Computed values

1. cubic Ba2ZnSn(110) slab (Fm-3m, No. 225), 5.8 Å slab: DFT (PBEsol) average nearest-neighbor distance 3.378 Å, extent of the slab's atomic coordinates along the surface normal 3.262 Å, minimum interatomic distance 3.356 Å
2. orthorhombic BaNiO2(100) slab (Cmcm, No. 63), 11.3 Å slab: DFT (r2SCAN) average nearest-neighbor distance 2.037 Å, extent of the slab's atomic coordinates along the surface normal 10.37 Å, minimum interatomic distance 1.797 Å
3. Zr2Ge (P-62m), (10-10) surface, 6.4 Å film: DFT (r2SCAN) average nearest-neighbor distance 2.773 Å, extent of the slab's atomic coordinates along the surface normal 4.728 Å, minimum interatomic distance 2.723 Å
4. monoclinic In3Se2S2(001) slab (C2/m, No. 12), 19.9 Å slab: DFT (r2SCAN) average nearest-neighbor distance 2.672 Å, extent of the slab's atomic coordinates along the surface normal 18.51 Å, minimum interatomic distance 2.588 Å
5. half-Heusler LiGaSi(110) slab, 16.4 Å slab: DFT (r2SCAN) average nearest-neighbor distance 2.492 Å, extent of the slab's atomic coordinates along the surface normal 14.82 Å, minimum interatomic distance 2.430 Å
6. SrMg2PtGa, (100) slab, around 9 angstroms thick, outermost gallium swapped out for aluminum: DFT (PBEsol) average nearest-neighbor distance 2.666 Å, thickness d from the bottommost to the topmost atom 6.844 Å, nearest-neighbour distance from a substitution site to the rest of the slab 2.381 Å
7. tetragonal BaCa4Zn(110) slab (P4/mmm, No. 123), 5.4 Å slab: DFT (r2SCAN) average nearest-neighbor distance 3.467 Å, extent of the slab's atomic coordinates along the surface normal 3.328 Å, minimum interatomic distance 3.007 Å
8. hexagonal YCuSi(11-20) slab (P63/mmc, No. 194), 6.1 Å slab: DFT (r2SCAN) average nearest-neighbor distance 2.526 Å, extent of the slab's atomic coordinates along the surface normal 4.235 Å, minimum interatomic distance 2.327 Å
9. orthorhombic BaMgAuGa2(100) slab (Imm2, No. 44), 8.9 Å slab: DFT (r2SCAN) average nearest-neighbor distance 2.807 Å, extent of the slab's atomic coordinates along the surface normal 6.839 Å, minimum interatomic distance 2.627 Å
10. trigonal ZrTa2SiC4(11-20) slab (P3m1, No. 156), 8.4 Å slab: DFT (PBEsol) average nearest-neighbor distance 1.981 Å, extent of the slab's atomic coordinates along the surface normal 7.283 Å, minimum interatomic distance 1.802 Å
11. Zn2ZrGe2 (Cmcm), (001) surface, 3.8 Å film: DFT (r2SCAN) average nearest-neighbor distance 2.496 Å, extent of the slab's atomic coordinates along the surface normal 2.763 Å, minimum interatomic distance 2.441 Å
12. trigonal TeP2O6F2 (P-3, No. 147), nanosheet, 1L: HSE06+D3 average nearest-neighbor distance 1.575 Å, thickness d from the bottommost to the topmost atom 6.412 Å, lattice parameter a 5.165 Å
13. Sr5Sn2, (001) film, about 8 Å thick, with In for the outermost Sn: DFT (PBEsol) average nearest-neighbor distance 3.303 Å, thickness d from the bottommost to the topmost atom 6.971 Å, nearest-neighbour distance from a substitution site to the rest of the slab 3.207 Å
14. GdCuOSe (P4/nmm), (100) surface, 3.9 Å film: DFT (PBEsol) average nearest-neighbor distance 2.261 Å, extent of the slab's atomic coordinates along the surface normal 2.946 Å, minimum interatomic distance 2.149 Å
15. orthorhombic WNi2(110) slab (Immm, No. 71), 4.2 Å slab: DFT (r2SCAN) average nearest-neighbor distance 2.484 Å, extent of the slab's atomic coordinates along the surface normal 2.020 Å, minimum interatomic distance 2.467 Å
16. orthorhombic K2Ni3Se4(010) slab (Fddd, No. 70), 7.8 Å slab: DFT (r2SCAN) average nearest-neighbor distance 2.501 Å, extent of the slab's atomic coordinates along the surface normal 6.525 Å, minimum interatomic distance 2.151 Å
17. orthorhombic RuNiAl(001) slab (Cmcm, No. 63), 3.8 Å slab: DFT (PBEsol) average nearest-neighbor distance 2.467 Å, extent of the slab's atomic coordinates along the surface normal 2.071 Å, minimum interatomic distance 2.384 Å
18. cubic vanadium (V) (Fd-3m, No. 227), (001) slab, 8.0 Å slab: DFT (r2SCAN) average nearest-neighbor distance 2.370 Å, extent of the slab's atomic coordinates along the surface normal 6.754 Å, minimum interatomic distance 1.968 Å
19. cubic Sc2IrCo(110) slab (Fm-3m, No. 225), 11.1 Å slab: DFT (r2SCAN) average nearest-neighbor distance 2.711 Å, extent of the slab's atomic coordinates along the surface normal 9.071 Å, minimum interatomic distance 2.644 Å
20. hexagonal V4AuAsN2(11-20) slab (P-6m2, No. 187), 7.5 Å slab: DFT (r2SCAN) average nearest-neighbor distance 2.102 Å, extent of the slab's atomic coordinates along the surface normal 6.900 Å, minimum interatomic distance 1.815 Å
21. rhombohedral GeTiTe3 (R-3, No. 148), nanosheet, 1L: rVV10 average nearest-neighbor distance 2.659 Å, thickness d from the bottommost to the topmost atom 3.667 Å, lattice parameter a 6.972 Å
22. monoclinic LaTl5Te4(010) slab (C2/m, No. 12), 9.2 Å slab: DFT (r2SCAN) average nearest-neighbor distance 3.157 Å, extent of the slab's atomic coordinates along the surface normal 8.048 Å, minimum interatomic distance 3.009 Å
23. orthorhombic dititanium carbide (Ti2C) (Pnma, No. 62), (100) slab, 5.0 Å slab: DFT (r2SCAN) average nearest-neighbor distance 2.072 Å, extent of the slab's atomic coordinates along the surface normal 3.841 Å, minimum interatomic distance 2.016 Å
24. monoclinic Ta5Mo3(010) slab (C2/m, No. 12), 4.8 Å slab: DFT (r2SCAN) average nearest-neighbor distance 2.595 Å, extent of the slab's atomic coordinates along the surface normal 2.950 Å, minimum interatomic distance 2.413 Å
25. hexagonal Sc4GaAlN2(11-20) slab (P-6m2, No. 187), 6.4 Å slab: DFT (r2SCAN) average nearest-neighbor distance 2.251 Å, extent of the slab's atomic coordinates along the surface normal 4.767 Å, minimum interatomic distance 2.048 Å
26. tetragonal VGa3(100) slab (I4/mmm, No. 139), 3.7 Å slab: DFT (r2SCAN) average nearest-neighbor distance 2.728 Å, extent of the slab's atomic coordinates along the surface normal 2.236 Å, minimum interatomic distance 2.720 Å
27. orthorhombic MgCdO2(010) slab (Pmmn, No. 59), 4.5 Å slab: hybrid DFT (HSE06) average nearest-neighbor distance 2.158 Å, extent of the slab's atomic coordinates along the surface normal 2.369 Å, minimum interatomic distance 2.076 Å
28. ScZr2Co (Pnma), (110) surface, 7.6 Å film: DFT (r2SCAN) average nearest-neighbor distance 2.464 Å, extent of the slab's atomic coordinates along the surface normal 5.910 Å, minimum interatomic distance 2.387 Å
29. Ru4CuAl5 (P4/m), (101) surface, 11.0 Å film: DFT (r2SCAN) average nearest-neighbor distance 2.491 Å, extent of the slab's atomic coordinates along the surface normal 10.11 Å, minimum interatomic distance 2.389 Å
30. hexagonal MgSc2N(11-20) slab (P63/mmc, No. 194), 6.4 Å slab: DFT (r2SCAN) average nearest-neighbor distance 2.323 Å, extent of the slab's atomic coordinates along the surface normal 4.835 Å, minimum interatomic distance 2.016 Å
31. Pd2Au8Ag, (110) slab, ca. 8 Å thick, in the ordered crystal's own setting, outermost Au sites occupied by Ni: DFT (PBEsol) average nearest-neighbor distance 2.657 Å, thickness d from the bottommost to the topmost atom 6.487 Å, nearest-neighbour distance from a substitution site to the rest of the slab 2.478 Å
32. hexagonal Ti4SnN2O(11-20) slab (P-6m2, No. 187), 7.6 Å slab: DFT (r2SCAN) average nearest-neighbor distance 2.137 Å, extent of the slab's atomic coordinates along the surface normal 6.809 Å, minimum interatomic distance 1.954 Å